First-principles data

## BaPdF4 (space group No. 140), electron transport
HSE06 with spin–orbit coupling results
thermopower at 600 K for a doping level of 1e+18 cm⁻³: -724 μV/K
thermopower at 600 K for a doping level of 1e+19 cm⁻³: -526 μV/K
thermopower at 600 K for a doping level of 1e+20 cm⁻³: -329 μV/K
thermopower at 600 K for a doping level of 1e+21 cm⁻³: -144 μV/K

## DySBr (space group Pmmn), holes
hybrid DFT (HSE06) results
thermopower at 600 K for a doping level of 1e+18 cm⁻³: 598 μV/K
thermopower at 600 K for a doping level of 1e+19 cm⁻³: 401 μV/K
thermopower at 600 K for a doping level of 1e+20 cm⁻³: 212 μV/K
thermopower at 600 K for a doping level of 1e+21 cm⁻³: 89 μV/K

## CuPt-ordered In0.5Ga0.5As (space group No. 160), electron transport
r2SCAN with spin–orbit coupling results
remark: The undoped crystal's own electrons and holes change the coefficient by 10 μV/K or more up to 10¹⁸ per cm³ at 600 K and up to 10¹⁹ at 900 K, and the second set's often at heavier doping and lower temperature too. Those values hang on the gap, and on giving electrons and holes the same relaxation time. r2SCAN usually makes a gap too narrow. HSE06 gives these bands a gap of 0.38 eV
thermopower at 600 K for a doping level of 1e+18 cm⁻³: -116 μV/K
thermopower at 600 K for a doping level of 1e+19 cm⁻³: -82 μV/K

## B2 RhAl, electron transport
HSE06 with spin–orbit coupling results
thermopower at 600 K for a doping level of 1e+18 cm⁻³: -6 μV/K
thermopower at 600 K for a doping level of 1e+19 cm⁻³: -6 μV/K
thermopower at 600 K for a doping level of 1e+20 cm⁻³: -6 μV/K
thermopower at 600 K for a doping level of 1e+21 cm⁻³: -7 μV/K

## Ba2InO3Cl (space group No. 129), electron transport
HSE06 with spin–orbit coupling results
thermopower at 600 K for a doping level of 1e+18 cm⁻³: -466 μV/K
thermopower at 600 K for a doping level of 1e+19 cm⁻³: -272 μV/K
thermopower at 600 K for a doping level of 1e+20 cm⁻³: -113 μV/K

## BaCaMgP2 (space group No. 36), electron transport
HSE06 with spin–orbit coupling results
thermopower at 600 K for a doping level of 1e+18 cm⁻³: -490 μV/K
thermopower at 600 K for a doping level of 1e+19 cm⁻³: -295 μV/K
thermopower at 600 K for a doping level of 1e+20 cm⁻³: -128 μV/K
thermopower at 600 K for a doping level of 1e+21 cm⁻³: -59 μV/K

## SrAu2F12 (space group P-4m2), holes
HSE06 with spin–orbit coupling results
remark: The holes are so heavy that they may hop rather than move in bands, which the calculation assumes
thermopower at 600 K for a doping level of 1e+18 cm⁻³: 784 μV/K
thermopower at 600 K for a doping level of 1e+19 cm⁻³: 585 μV/K
thermopower at 600 K for a doping level of 1e+20 cm⁻³: 388 μV/K
thermopower at 600 K for a doping level of 1e+21 cm⁻³: 195 μV/K

## rock-salt InN (space group Fm-3m), holes
HSE06 with spin–orbit coupling results
thermopower at 600 K for a doping level of 1e+18 cm⁻³: 826 μV/K
thermopower at 600 K for a doping level of 1e+19 cm⁻³: 629 μV/K
thermopower at 600 K for a doping level of 1e+20 cm⁻³: 430 μV/K
thermopower at 600 K for a doping level of 1e+21 cm⁻³: 232 μV/K

## ordered PbZr0.6Ti0.4O3 (space group No. 35), p-type transport
r2SCAN with spin–orbit coupling results
thermopower at 600 K for a doping level of 1e+18 cm⁻³: 584 μV/K
thermopower at 600 K for a doping level of 1e+19 cm⁻³: 387 μV/K
thermopower at 600 K for a doping level of 1e+20 cm⁻³: 199 μV/K
thermopower at 600 K for a doping level of 1e+21 cm⁻³: 62 μV/K

## C8HCsN4O2 (space group No. 2), p-type transport
HSE06 with spin–orbit coupling results
thermopower at 600 K for a doping level of 1e+18 cm⁻³: 741 μV/K
thermopower at 600 K for a doping level of 1e+19 cm⁻³: 543 μV/K
thermopower at 600 K for a doping level of 1e+20 cm⁻³: 344 μV/K
thermopower at 600 K for a doping level of 1e+21 cm⁻³: 146 μV/K

## ThAs2 (space group No. 62), electron transport
r2SCAN with spin–orbit coupling results
remark: The undoped crystal's own electrons and holes change the coefficient by 10 μV/K or more up to 10²⁰ per cm³ at 300 K, up to 10²⁰ at 600 K and up to 10²⁰ at 900 K, and the second set's often at heavier doping and lower temperature too. Those values, of which some even have their sign reversed, hang on the overlap, and on giving electrons and holes the same relaxation time. r2SCAN can close a real gap. HSE06 gives these bands no gap
thermopower at 600 K for a doping level of 1e+18 cm⁻³: 26 μV/K
thermopower at 600 K for a doping level of 1e+19 cm⁻³: 23 μV/K
thermopower at 600 K for a doping level of 1e+20 cm⁻³: -13 μV/K
thermopower at 600 K for a doping level of 1e+21 cm⁻³: -55 μV/K

## Bi3CuS5 (space group No. 12), electron transport
HSE06 with spin–orbit coupling results
thermopower at 600 K for a doping level of 1e+18 cm⁻³: -181 μV/K
thermopower at 600 K for a doping level of 1e+19 cm⁻³: -303 μV/K
thermopower at 600 K for a doping level of 1e+20 cm⁻³: -124 μV/K
thermopower at 600 K for a doping level of 1e+21 cm⁻³: -34 μV/K

## MgAl2H8 (space group No. 164), electron transport
HSE06 with spin–orbit coupling results
thermopower at 600 K for a doping level of 1e+18 cm⁻³: -623 μV/K
thermopower at 600 K for a doping level of 1e+19 cm⁻³: -425 μV/K
thermopower at 600 K for a doping level of 1e+20 cm⁻³: -231 μV/K
thermopower at 600 K for a doping level of 1e+21 cm⁻³: -76 μV/K

## SrBiBS4 (space group No. 12), electron transport
r2SCAN with spin–orbit coupling results
thermopower at 600 K for a doping level of 1e+18 cm⁻³: -692 μV/K
thermopower at 600 K for a doping level of 1e+19 cm⁻³: -494 μV/K
thermopower at 600 K for a doping level of 1e+20 cm⁻³: -296 μV/K
thermopower at 600 K for a doping level of 1e+21 cm⁻³: -110 μV/K

## SrMgGe (space group No. 62), p-type transport
r2SCAN with spin–orbit coupling results
remark: The undoped crystal's own electrons and holes change the coefficient by 10 μV/K or more up to 10¹⁹ per cm³ at 600 K and up to 10²⁰ at 900 K, and the second set's often at heavier doping and lower temperature too. Those values, of which some even have their sign reversed, hang on the gap, and on giving electrons and holes the same relaxation time. r2SCAN usually makes a gap too narrow. HSE06 gives these bands a gap of 0.35 eV
thermopower at 600 K for a doping level of 1e+18 cm⁻³: -32 μV/K
thermopower at 600 K for a doping level of 1e+19 cm⁻³: 256 μV/K
thermopower at 600 K for a doping level of 1e+20 cm⁻³: 179 μV/K
thermopower at 600 K for a doping level of 1e+21 cm⁻³: 69 μV/K

## cubic perovskite KZnF3, p-type transport
r2SCAN with spin–orbit coupling results
thermopower at 600 K for a doping level of 1e+18 cm⁻³: 778 μV/K
thermopower at 600 K for a doping level of 1e+19 cm⁻³: 580 μV/K
thermopower at 600 K for a doping level of 1e+20 cm⁻³: 381 μV/K
thermopower at 600 K for a doping level of 1e+21 cm⁻³: 183 μV/K

## La2GeWO8 (space group No. 82), electron transport
HSE06 with spin–orbit coupling results
thermopower at 600 K for a doping level of 1e+18 cm⁻³: -722 μV/K
thermopower at 600 K for a doping level of 1e+19 cm⁻³: -524 μV/K
thermopower at 600 K for a doping level of 1e+20 cm⁻³: -326 μV/K
thermopower at 600 K for a doping level of 1e+21 cm⁻³: -133 μV/K

## Ag2Hf(BO3)2 (space group No. 12), electron transport
HSE06 with spin–orbit coupling results
thermopower at 600 K for a doping level of 1e+18 cm⁻³: -478 μV/K
thermopower at 600 K for a doping level of 1e+19 cm⁻³: -283 μV/K
thermopower at 600 K for a doping level of 1e+20 cm⁻³: -113 μV/K

## La4TiO4Se4 (space group No. 12), p-type transport
HSE06 with spin–orbit coupling results
thermopower at 600 K for a doping level of 1e+18 cm⁻³: 701 μV/K
thermopower at 600 K for a doping level of 1e+19 cm⁻³: 503 μV/K
thermopower at 600 K for a doping level of 1e+20 cm⁻³: 306 μV/K
thermopower at 600 K for a doping level of 1e+21 cm⁻³: 116 μV/K

## YIr4B4 (space group No. 86), p-type transport
HSE06 with spin–orbit coupling results
thermopower at 600 K for a doping level of 1e+18 cm⁻³: 12 μV/K
thermopower at 600 K for a doping level of 1e+19 cm⁻³: 12 μV/K
thermopower at 600 K for a doping level of 1e+20 cm⁻³: 11 μV/K
thermopower at 600 K for a doping level of 1e+21 cm⁻³: 6 μV/K

## La3Y13O24 (space group No. 5), electron transport
HSE06 with spin–orbit coupling results
thermopower at 600 K for a doping level of 1e+18 cm⁻³: -512 μV/K
thermopower at 600 K for a doping level of 1e+19 cm⁻³: -315 μV/K
thermopower at 600 K for a doping level of 1e+20 cm⁻³: -138 μV/K
thermopower at 600 K for a doping level of 1e+21 cm⁻³: -10 μV/K

## La2AuP2O (space group No. 12), p-type transport
r2SCAN with spin–orbit coupling results
remark: The undoped crystal's own electrons and holes change the coefficient by 10 μV/K or more up to 10¹⁹ per cm³ at 300 K, up to 10²⁰ at 600 K and up to 10²⁰ at 900 K, and the second set's often at heavier doping and lower temperature too. Those values, of which some even have their sign reversed, hang on the gap, and on giving electrons and holes the same relaxation time. r2SCAN usually makes a gap too narrow. HSE06 gives these bands a gap of 0.18 eV
thermopower at 600 K for a doping level of 1e+18 cm⁻³: -29 μV/K
thermopower at 600 K for a doping level of 1e+19 cm⁻³: -14 μV/K
thermopower at 600 K for a doping level of 1e+20 cm⁻³: 87 μV/K
thermopower at 600 K for a doping level of 1e+21 cm⁻³: 26 μV/K

## RbSb2(PO4)(SO4)2 (space group No. 2), p-type transport
r2SCAN with spin–orbit coupling results
thermopower at 600 K for a doping level of 1e+18 cm⁻³: 748 μV/K
thermopower at 600 K for a doping level of 1e+19 cm⁻³: 549 μV/K
thermopower at 600 K for a doping level of 1e+20 cm⁻³: 350 μV/K
thermopower at 600 K for a doping level of 1e+21 cm⁻³: 151 μV/K

## Zn3InAlSe6 (space group No. 146), electron transport
r2SCAN with spin–orbit coupling results
thermopower at 600 K for a doping level of 1e+18 cm⁻³: -368 μV/K
thermopower at 600 K for a doping level of 1e+19 cm⁻³: -183 μV/K
thermopower at 600 K for a doping level of 1e+20 cm⁻³: -60 μV/K

## RbAuF4 (space group I4/mcm), electrons
HSE06 with spin–orbit coupling results
thermopower at 600 K for a doping level of 1e+18 cm⁻³: -782 μV/K
thermopower at 600 K for a doping level of 1e+19 cm⁻³: -584 μV/K
thermopower at 600 K for a doping level of 1e+20 cm⁻³: -386 μV/K
thermopower at 600 K for a doping level of 1e+21 cm⁻³: -187 μV/K

## Sr3Nb2O8 (space group No. 166), p-type transport
HSE06 with spin–orbit coupling results
thermopower at 600 K for a doping level of 1e+18 cm⁻³: 821 μV/K
thermopower at 600 K for a doping level of 1e+19 cm⁻³: 623 μV/K
thermopower at 600 K for a doping level of 1e+20 cm⁻³: 425 μV/K
thermopower at 600 K for a doping level of 1e+21 cm⁻³: 227 μV/K

## BaTiO3 (space group No. 38), p-type transport
HSE06 with spin–orbit coupling results
thermopower at 600 K for a doping level of 1e+18 cm⁻³: 779 μV/K
thermopower at 600 K for a doping level of 1e+19 cm⁻³: 580 μV/K
thermopower at 600 K for a doping level of 1e+20 cm⁻³: 383 μV/K
thermopower at 600 K for a doping level of 1e+21 cm⁻³: 190 μV/K

## Ba2SrTe3 (space group No. 164), p-type transport
r2SCAN with spin–orbit coupling results
thermopower at 600 K for a doping level of 1e+18 cm⁻³: 569 μV/K
thermopower at 600 K for a doping level of 1e+19 cm⁻³: 372 μV/K
thermopower at 600 K for a doping level of 1e+20 cm⁻³: 186 μV/K
thermopower at 600 K for a doping level of 1e+21 cm⁻³: 61 μV/K

## Sr2Mg3H10 (space group No. 12), p-type transport
HSE06 with spin–orbit coupling results
thermopower at 600 K for a doping level of 1e+18 cm⁻³: 679 μV/K
thermopower at 600 K for a doping level of 1e+19 cm⁻³: 481 μV/K
thermopower at 600 K for a doping level of 1e+20 cm⁻³: 286 μV/K
thermopower at 600 K for a doping level of 1e+21 cm⁻³: 112 μV/K

## BeCdSn2P4 (space group No. 82), electron transport
HSE06 with spin–orbit coupling results
thermopower at 600 K for a doping level of 1e+18 cm⁻³: -514 μV/K
thermopower at 600 K for a doping level of 1e+19 cm⁻³: -320 μV/K
thermopower at 600 K for a doping level of 1e+20 cm⁻³: -154 μV/K
thermopower at 600 K for a doping level of 1e+21 cm⁻³: -96 μV/K

## defect chalcopyrite HgIn2Se4, electron transport
r2SCAN with spin–orbit coupling results
thermopower at 600 K for a doping level of 1e+18 cm⁻³: -318 μV/K
thermopower at 600 K for a doping level of 1e+19 cm⁻³: -144 μV/K
thermopower at 600 K for a doping level of 1e+20 cm⁻³: -47 μV/K

## Mg3In2Se6 (space group No. 146), p-type transport
r2SCAN with spin–orbit coupling results
thermopower at 600 K for a doping level of 1e+18 cm⁻³: 654 μV/K
thermopower at 600 K for a doping level of 1e+19 cm⁻³: 456 μV/K
thermopower at 600 K for a doping level of 1e+20 cm⁻³: 263 μV/K
thermopower at 600 K for a doping level of 1e+21 cm⁻³: 95 μV/K